Cd2Zn2S3Se in R3m; HSE06; computed widest gap near the Fermi level: 1.499 eV; computed gap between filled and empty levels: 1.499 eV
monoclinic WMoSiGe$_3$ in Cm, (010)-oriented surface, thickness t = 9.8 Å; PBEsol; density of states within about 0.2 eV of the Fermi level: 0.555 states/eV per atom
monoclinic HfSn$_3$O$_8$ in Cm, Nb dopant on a Sn site ($\mathrm{Nb_{Sn}}$) (site 1 of 3), 1 out of 9; HSE06 (remark: doubtful: a missing or small moment may come from starting with too little spin, or none); computed widest gap near the Fermi level: 4.067 eV; computed gap between filled and empty levels: 0.000 eV
monoclinic Pb$_6$Se$_5$Te in C2/m; LDA; computed smallest direct gap: 0.395 eV
monoclinic AlIn$_2$GaTeSeS$_2$ in Pm; PBEsol; transverse speed of sound in a polycrystal: 2.005 km/s; elastic Debye temperature: 228.6 K
rhombohedral PbSnS$_2$ in R$\bar{3}$m, Sb dopant on a Sn site ($\mathrm{Sb_{Sn}}$), 1 out of 7; optB88-vdW; computed gap between filled and empty levels: 0.000 eV
monoclinic InGaNAs in Cm, (010)-oriented surface, thickness t = 7.4 Å; r2SCAN+rVV10 (remark: doubtful: it includes the strain energy of another functional's geometry); surface energy: 0.46 J/m2
monoclinic CoAg$_3$Cu$_2$ in C2/m, (110)-oriented surface, thickness t = 10.3 Å; HSE06; density of states within about 0.2 eV of the Fermi level: 0.232 states/eV per atom; spin polarisation near the Fermi level: -3.74 %; largest spin moment on one atom: 2.022 μB